First-principles data

Task: estimate the PBEsol ΔSCF on r²SCAN+rVV10 geometries result for a C atom (in C9H22N3, which has no bond to the surface; bonded to 3 H and C; one of 4 alike) of reacted N,N'-diisopropyl-N'',N''-dimethylguanidine (turned into C9H22N3 (with H from the slab, with no bond to the surface)) on α-cristobalite SiO2(101) with 4.9 single silanols per nm² (coverage 0.61 per nm²) (remark: its lab check passed, but had no case like this; other products may be lower).
Answer: C 1s core ionization energy (relative to the vacuum level of the surface with no adsorbate, calibrated using one experimental peak) 290.82 eV